Simulation summary

1. trigonal Cd7CaO8 (space group P3m1): r²SCAN hole mass (harmonic mean over directions) 0.426 m_e, shear modulus (Hill average) 14.66 GPa, Young's modulus (Hill average) 41.76 GPa, elastic constant C11 138.7 GPa, elastic constant C12 106.8 GPa
2. orthorhombic CaCs2Te2 (space group Ibam): PET-OMat-S (machine-learned potential) formation energy -1.28 eV per atom
3. Nb3CuAu2Zn6 (space group Cmmm), -3.6% uniaxial strain along [010]: vdW-DF-cx density of states within about 0.4 eV of the Fermi level 0.424 states/eV per atom, uniaxial stress, positive in tension -3.306 GPa
4. NbRu5Si4 (space group P4/mmm): PET-MAD-S 1.6 (machine-learned potential) shear modulus (Hill average) 100.2 GPa, Young's modulus (Hill average) 261.4 GPa, elastic constant C11 395.2 GPa, elastic constant C12 130.8 GPa, elastic constant C13 145.5 GPa, elastic constant C33 371.2 GPa